Computed values

cubic Na3Sb
functional: r2SCAN and r2SCAN+rVV10
highest polar longitudinal frequency: 180 cm-1